Simulation summary

SnBaAs (P4/nmm, tetragonal) was studied in r2SCAN+rVV10, where its shear modulus equals 11.3 GPa, its E-modulus equals 30.8 GPa, its negative ratio of transverse to axial strain equals 0.36, its D_calc equals 5.43 g/cm^3, its B equals 36.5 GPa and its universal anisotropy factor AU equals 23.
Within r2SCAN+rVV10, Rh(O2)F4 (P-1) is found to have a shear modulus of 11.1 GPa, an E-modulus of 28.4 GPa, a negative ratio of transverse to axial strain of 0.28, a D_calc of 3.60 g/cm^3, a B of 16.5 GPa and a universal anisotropy factor AU of 5.9.
In experiments on AlPt3 (phase not stated), the density is 17.453 g/cm³ (X-ray). tetragonal AlPt₃ (P4/mbm, tetragonal) was studied in DFT (r2SCAN), where its shear modulus equals 83.4 GPa, its E-modulus equals 224 GPa, its negative ratio of transverse to axial strain equals 0.35, its D_calc equals 17.2 g/cm^3, its B equals 242 GPa and its universal anisotropy factor AU equals 0.30.
Cu₂MgSi (Cmcm, orthorhombic) was studied in DFT (r2SCAN), where its shear modulus equals 33.3 GPa, its E-modulus equals 89.1 GPa, its negative ratio of transverse to axial strain equals 0.34, its D_calc equals 5.18 g/cm^3, its B equals 91.0 GPa and its universal anisotropy factor AU equals 1.3.
Within DFT (r2SCAN), Pt₂FeV (Pmmn, orthorhombic) is found to have a shear modulus of 102 GPa, an E-modulus of 263 GPa, a negative ratio of transverse to axial strain of 0.29, a D_calc of 14.7 g/cm^3, a B of 208 GPa and a universal anisotropy factor AU of 0.43.
Within r2SCAN+rVV10, Bi₃Sn₃La₂ (Pmmm, orthorhombic) is found to have a shear modulus of 17.0 GPa, an E-modulus of 46.5 GPa, a negative ratio of transverse to axial strain of 0.37, a D_calc of 8.98 g/cm^3, a B of 58.2 GPa and a universal anisotropy factor AU of 1.1.
V₂TiSi₂ (P4/mbm, tetragonal) was studied in DFT (r2SCAN), where its shear modulus equals 127 GPa, its E-modulus equals 310 GPa, its negative ratio of transverse to axial strain equals 0.22, its D_calc equals 5.05 g/cm^3, its B equals 184 GPa and its universal anisotropy factor AU equals 0.05.
Be₂AcLiH₈ (P3̄, trigonal) was studied in DFT (r2SCAN), where its shear modulus equals 22.3 GPa, its E-modulus equals 50.6 GPa, its negative ratio of transverse to axial strain equals 0.14, its D_calc equals 3.44 g/cm^3, its B equals 23.1 GPa and its universal anisotropy factor AU equals 0.65.
Within DFT (r2SCAN), Ca₆SbO₈ (Fm3̄m, cubic) is found to have a shear modulus of 66.8 GPa, an E-modulus of 165 GPa, a negative ratio of transverse to axial strain of 0.24, a D_calc of 3.71 g/cm^3, a B of 104 GPa and a universal anisotropy factor AU of 0.00.
Ag₃CoSc₄ (P4/mmm, tetragonal) was studied in DFT (r2SCAN), where its shear modulus equals 37.4 GPa, its E-modulus equals 98.6 GPa, its negative ratio of transverse to axial strain equals 0.32, its D_calc equals 6.19 g/cm^3, its B equals 90.9 GPa and its universal anisotropy factor AU equals 0.66.
Within DFT (r2SCAN), Sn₂Zn₂Mg₂La (R3̄m, rhombohedral) is found to have a shear modulus of 29.6 GPa, an E-modulus of 75.6 GPa, a negative ratio of transverse to axial strain of 0.28, a D_calc of 5.76 g/cm^3, a B of 56.1 GPa and a universal anisotropy factor AU of 2.3.
Within DFT (r2SCAN), Ba3Zn2Sn4 (C2/m) is found to have a shear modulus of 28.4 GPa, an E-modulus of 68.5 GPa, a negative ratio of transverse to axial strain of 0.21, a D_calc of 5.71 g/cm^3, a B of 37.9 GPa and a universal anisotropy factor AU of 0.23.
InPd₇ (Fm3̄m, cubic) was studied in DFT (r2SCAN), where its shear modulus equals 45.0 GPa, its E-modulus equals 124 GPa, its negative ratio of transverse to axial strain equals 0.38, its D_calc equals 11.6 g/cm^3, its B equals 174 GPa and its universal anisotropy factor AU equals 1.5.
Within DFT (r2SCAN), Pt₂Pd₆Nb (C2/m, monoclinic) is found to have a shear modulus of 76.2 GPa, an E-modulus of 204 GPa, a negative ratio of transverse to axial strain of 0.34, a D_calc of 13.6 g/cm^3, a B of 211 GPa and a universal anisotropy factor AU of 0.72.
FeCoSbO₆ (P3̄1c, trigonal) was studied in r2SCAN+U, where its shear modulus equals 99.1 GPa, its E-modulus equals 255 GPa, its negative ratio of transverse to axial strain equals 0.28, its D_calc equals 5.99 g/cm^3, its B equals 191 GPa and its universal anisotropy factor AU equals 0.17.
Within DFT (r2SCAN), Pd₉YCa₂ (P4/mmm, tetragonal) is found to have a shear modulus of 38.8 GPa, an E-modulus of 105 GPa, a negative ratio of transverse to axial strain of 0.35, a D_calc of 9.10 g/cm^3, a B of 117 GPa and a universal anisotropy factor AU of 1.4.